Within r2SCAN, an O atom (bonded to 1 In and 2 Ga; 3.55 Å from the defect) at interstitial H (charge -1; as a hydroxyl; nearest metals Zn at 2.4 Å, Zn at 2.5 Å, Zn at 2.5 Å, Ga at 2.5 Å and Zn at 2.9 Å) in amorphous phase of In-Ga-Zn-O with 1:1:2 cation stoichiometry (remark: not checked against measurements; a learned potential made the glass; it may ionize in a larger cell; metals trap two of the electrons, and in HSE06 such forms are almost never as stable as charge +1; without the cell's charged background, about 0.2 eV higher per unit of positive charge; with the core hole its sign may differ) is found to have an initial-state O 1s binding energy relative to the average for oxygen in the defect-free film of 0.54 eV and an initial-state O 1s core-level binding energy shift relative to the same atom in the defect-free structure of 0.08 eV. An O atom (neighbours Ga at 1.84 Å (which has 4 O), Ga at 1.95 Å (3 O), Zn at 2.03 Å (4 O), Zn at 2.38 Å (5 O); 3.26 Å from the defect) at an O vacancy (charge 0; the missing O was bonded to 2 Ga and 1 Zn; nearest metals Ga at 1.5 Å, Ga at 1.5 Å, Zn at 2.3 Å, Ga at 2.9 Å and Ga at 3.3 Å) in a-Ga-Zn-O (cation ratio Ga:Zn = 2:1) was studied in r2SCAN (remark: not checked against measurements; a learned potential made the glass; with the core hole its sign may differ), where its initial-state O 1s binding energy relative to the average for oxygen in the defect-free film equals 0.10 eV and its initial-state O 1s core-level binding energy shift relative to the same atom in the defect-free structure equals -0.18 eV. A Cl atom (in Cl4Nb; bonded to Nb) of reacted NbCl5 (split into Cl4Nb (on Ir and O) and Cl (on Ir)) on 0.25 ML O(fcc)/Ir(111)-(2×2) (coverage 0.98 per nm²) was studied in PBEsol ΔSCF on r2SCAN+rVV10 geometries (remark: its lab check passed, but had no case like this; other products may be lower), where its BE(Cl 2p3/2) relative to the Fermi edge with single-line experimental calibration equals 197.67 eV. The reaction S (adatom) + As (top layer) → S (top layer) + As (adatom) (incorporation of an adatom) on clean Si(001)-(2×1) with a top layer of As (2.36 nm² cell) was studied in r2SCAN+rVV10 (remark: not checked against measurements; includes a rearrangement of the surface), where its incorporation energy (negative if favourable) equals 0.61 eV. Within r2SCAN, Mg substituting for Si paired with a Si antisite on the N site in β-Si3N4 (charge +1, on the N site with 3 Si at 1.73 Å, atom: N with 3 Si at 1.75 to 1.88 Å and 1 Mg at 2.20 Å, 1.9 Å from the defect) is found to have a N Bader charge q (ground state) of -2.33 e and a change in N Bader charge relative to the perfect crystal of -0.02 e. Within RPBE on r2SCAN geometries, Li diffusing by the vacancy mechanism in hexagonal NbSi2 (P6222) (on Si's site, paired with a vacancy of Si) (remark: the same calculation in r2SCAN missed its lab check) is found to have an Ea for diffusion at constant cv of 0.69 eV. The etch step *Zn + *SH + HI(g) → *Zn-I + H2S(g) (HI turning SH into H2S) on sphalerite-type ZnS(110) with one H2S per topmost Zn, of which one third are split into SH and H (1.22 nm² cell) was studied in r2SCAN+rVV10, where its zero-point energy correction to the reaction energy, from separated reactants to separated products equals 0.02 eV. Ag substituting for Ge in rutile GeO2 (charge 0, spin 1/2, about D2h symmetry, nucleus: O with 2 Ge at 1.86 to 1.90 Å and 1 Ag at 1.97 Å, 1.97 Å from the atom with the most spin, mean of 4 alike) was studied in HSE06, where its oxygen-17 hyperfine interaction tensor eigenvalue closest to zero equals -11.4 MHz, its oxygen-17 hyperfine interaction tensor eigenvalue with the middle absolute value equals -11.6 MHz, its oxygen-17 hyperfine interaction tensor eigenvalue farthest from zero equals -33.3 MHz and its core-polarisation term of the isotropic ¹⁷O HFCC equals 5.41 MHz.